First-principles data

transition-state theory on HSE06-D3(BJ)//r2SCAN+rVV10 run on OH-terminated α-cristobalite SiO2(101), 4.9 single SiOH/nm², reaction O-SiHMe2* + O3 → O-SiHMe(OOOMe)* (oxidant's insertion; following O-H* + SiH2Me2 → O-SiHMe2* + H2; the grafted Si is bonded to one O of the surface), surface supercell of 1.63 nm² (remark: not checked against measurements; a lower path may exist; a spin crossing wasn't calculated; one determinant describes ozone poorly; other bonds change too) finished: common logarithm of the barrier-crossing frequency per free site, in s⁻¹, from the gas at 1 Torr and 100 °C = -10.4, common logarithm of the barrier-crossing frequency per free site, in s⁻¹, from the gas at 1 Torr and 200 °C = -7.8, common logarithm of the barrier-crossing frequency per free site, in s⁻¹, from the gas at 1 Torr and 300 °C = -6.0, common logarithm of the barrier-crossing frequency per free site, in s⁻¹, from the gas at 1 Torr and 400 °C = -4.8, log₁₀ of the first-order rate constant for reaction from the adsorbed state, in s⁻¹, at 100 °C = -3.4, log₁₀ of the first-order rate constant for reaction from the adsorbed state, in s⁻¹, at 200 °C = -0.2